Calculations on missing O atom with H added, near the boundary of amorphous Hf0.5Zr0.5O2 on amorphous SiO2 (distance from interface 1 into the amorphous Hf0.5Zr0.5O2: 1.2 Å) with DFT (r2SCAN) (remark: one site in one model; the passivant doesn't stay bonded at the defect; this method missed its lab check) yield a length of the O-H bond, charge +3 of 0.973 Å, a harmonic O-H stretching-mode wavenumber (q = +3) of 3659 1/cm, an anharmonically corrected O-H stretching frequency, q = +3 of 3490 1/cm, a harmonic vibrational frequency of the O-D stretch, charge +3 of 2664 1/cm and an anharmonic ν(O-D), q = +3 of 2573 1/cm.

With r2SCAN+rVV10//rev-vdW-DF2, we obtain for CH3CC* → CH2CC* + H* on Al/Cu-terminated θ-CuAl2(101) (remark: not checked against measurements) a ΔE_rxn (species adsorbed separately) of 0.13 eV.